{"formula": "La3Ag2In7", "sg": "R-3m", "xc": "r2SCAN", "main component Vzz of the EFG tensor at Ag [×10²¹ V/m²]": -2.24, "ηQ(Ag)": 0.00}
{"formula": "Sc2Mg7", "sg": "P-31m", "xc": "r2SCAN", "main component Vzz of the EFG tensor at Sc [×10²¹ V/m²]": 1.13, "ηQ(Sc)": 0.95, "magnitude of CQ(Sc) [MHz]": 6.00, "position of the highest-frequency peak in the scandium NQR spectrum [MHz]": 1.16}
{"formula": "AuClHRb₃", "sg": "#11", "xc": "r²SCAN+rVV10", "main component Vzz of the EFG tensor at H [×10²¹ V/m²]": 0.03, "ηQ(H)": 0.67, "magnitude of CQ(H) [MHz]": 0.0021, "position of the highest-frequency peak in the hydrogen NQR spectrum [MHz]": 0.0019, "main component Vzz of the EFG tensor at Cl [×10²¹ V/m²]": 0.36, "ηQ(Cl)": 0.05}
{"formula": "Au₄CaInMg₂", "sg": "#166", "xc": "r2SCAN", "main component Vzz of the EFG tensor at Ca [×10²¹ V/m²]": -0.60, "ηQ(Ca)": 0.00, "magnitude of CQ(Ca) [MHz]": 0.592, "position of the highest-frequency peak in the calcium NQR spectrum [MHz]": 0.127, "main component Vzz of the EFG tensor at Mg [×10²¹ V/m²]": 1.66, "ηQ(Mg)": 0.00}
{"formula": "ordered Ba₀.₅Sr₀.₅MgSn", "sg": "#164", "xc": "r2SCAN", "main component Vzz of the EFG tensor at Ba [×10²¹ V/m²]": -1.20, "ηQ(Ba)": 0.00, "magnitude of CQ(Ba) [MHz]": 6.82, "position of the highest-frequency peak in the barium NQR spectrum [MHz]": 3.41, "main component Vzz of the EFG tensor at Sr [×10²¹ V/m²]": 0.65, "ηQ(Sr)": 0.00}
{"formula": "La₈Sb₃SeTe₄", "sg": "#166", "xc": "r²SCAN+rVV10", "main component Vzz of the EFG tensor at Sb [×10²¹ V/m²]": -1.25, "ηQ(Sb)": 0.81, "magnitude of CQ(Sb) [MHz]": 16.4, "position of the highest-frequency peak in the antimony NQR spectrum [MHz]": 4.46, "main component Vzz of the EFG tensor at Se [×10²¹ V/m²]": 1.07, "ηQ(Se)": 0.00}
{"formula": "Cl₂Cs₆F₃H", "sg": "#12", "xc": "r²SCAN+rVV10", "main component Vzz of the EFG tensor at H [×10²¹ V/m²]": 0.023, "ηQ(H)": 0.64, "magnitude of CQ(H) [MHz]": 0.0016, "position of the highest-frequency peak in the hydrogen NQR spectrum [MHz]": 0.0014, "main component Vzz of the EFG tensor at Cl [×10²¹ V/m²]": 0.58, "ηQ(Cl)": 0.21}
{"formula": "Sb₄TaV₄", "sg": "#87", "xc": "r2SCAN", "main component Vzz of the EFG tensor at Ta [×10²¹ V/m²]": -12.2, "ηQ(Ta)": 0.50, "magnitude of CQ(Ta) [MHz]": 938, "position of the highest-frequency peak in the tantalum NQR spectrum [MHz]": 196, "main component Vzz of the EFG tensor at V [×10²¹ V/m²]": 2.62, "ηQ(V)": 0.83}